Simulation summary

## CH₂CH₂OH* on Ru(0001) at an EtCp precoverage of 1.9 nm⁻², 1.59 nm² surface supercell
rev-vdW-DF2 results
net Bader charge on the adsorbate: -0.33 e
work function change on adsorption: -0.21 eV
highest harmonic wavenumber of the adsorbate: 3429 cm-1